DFT results

formula, space group, theory, result
CdAlRhS4, P4122, r²SCAN, electric field gradient (EFG) V_zz at cadmium nuclei -0.95 ×10²¹ V/m²; η of the EFG at Cd 0.73; electric field gradient (EFG) V_zz at aluminum nuclei -0.98 ×10²¹ V/m²; η of the EFG at Al 0.02; absolute value of eQV_zz/h at the aluminum nucleus 3.48 MHz; highest-frequency Al NQR line 1.04 MHz
Ni9ScTi2, P4/mmm, r²SCAN, occupation n_3d per Sc atom 2.1; normalized first moment of the occupied Sc 3d projected density of states about E_F -2.55 eV; occupation n_3d per Ti atom 3.0; normalized first moment of the occupied Ti 3d projected density of states about E_F -2.70 eV; occupation n_3d per Ni atom 8.9; normalized first moment of the occupied Ni 3d projected density of states about E_F -1.95 eV